Computed values

Compound  Symmetry  System  Functional  Remark  Result  experimental value
wurtzite GaAs  -  (112̄0)-oriented surface, film 6.0 angstroms in thickness  PBE+D4  -  electron affinity (EA) 4.44 eV  GaAs (cubic, F-43m): electron affinity = 4.07 eV
L10 NiFe  -  (110)-oriented surface, film 5.3 angstroms in thickness  DFT-PBE  -  electronic density of states near the Fermi level (within about 0.2 eV) 1.013 states/eV per atom; spin polarization near the Fermi level -67.57 %; largest on-site spin moment 2.938 μ_B  -
orthorhombic ordered Ga₀.₆Al₀.₄P₀.₄As₀.₆  Imm2  (100)-oriented surface, film 8.0 angstroms in thickness  HSE06@PBE  -  calculated smallest direct gap 1.875 eV  -
monoclinic HfSn₃Zr₄S₁₆  C2/m  -  DFT (LDA)  -  calculated Eg 0.00 eV  -
orthorhombic TiMoSi₂  Imm2  (100)-oriented surface, film 7.7 angstroms in thickness  DFT-PBEsol  -  electronic density of states near the Fermi level (within about 0.2 eV) 0.604 states/eV per atom  -
orthorhombic ordered W₀.₅Mo₀.₅SeTe  Pmn2₁  sheet, 3-layer-thick film  r2SCAN+D3(BJ)  -  average distance from each atom to its closest neighbor 2.614 Å; height difference Δz between the highest and lowest atoms 17.50 Å; average interlayer spacing 6.790 Å  -
rhombohedral InScZnO₄  R3m  -  DFT-PBEsol  without LO-TO splitting  top zone-centre optical mode 622 1/cm  -
Ag4BC3  P-6m2  -  DFT-PBEsol  -  V/N 12.9 Å3/atom  -
monoclinic HfSnS₂Se₂  P2/m  -  MS2  doubtful: it includes the strain energy of another functional's geometry  formation energy from the elements -0.89 eV/atom  -
TiO₂(B)  -  -  DFT (LDA)  -  calculated smallest direct gap 2.768 eV  TiO2 (anatase, I41/amd): smallest direct gap = 3.5 eV
trigonal TiNb₂Mo₂N₅  P3m1  neutral titanium-on-molybdenum antisite (site 1 of 2), 40-atom host supercell  DFT-PBE  -  electronic density of states near the Fermi level (within about 0.4 eV) 0.321 states/eV per atom  -
CoNiAl  P3m1  neutral Ni-on-Co antisite, 27-atom cell  DFT-PBEsol  -  electronic density of states near the Fermi level (within about 0.4 eV) 1.004 states/eV per atom; spin polarization near the Fermi level -27.99 %; largest on-site spin moment 1.044 μ_B  -
monoclinic Hf₂SnS₆  C2/m  sheet, 2-layer-thick film  DFT-PBEsol  -  electron affinity (EA) 5.61 eV  -
PdNiGeSi  Pm  neutral Ge-on-Pd antisite (site 1 of 2), 32-atom cell, from the pure elements  DFT-PBE  doubtful: it includes the strain energy of another functional's geometry  defect formation energy 2.88 eV  -
Ta  Im-3m  W substituting for Ta, 1 in 32  DFT-PBE  -  energy of substitution -0.19 eV  -
orthorhombic ordered Hf₀.₅Zr₀.₅O₂  Pmmn  (100)-oriented surface, film 7.1 angstroms in thickness  BLYP  -  electron affinity (EA) 1.85 eV  -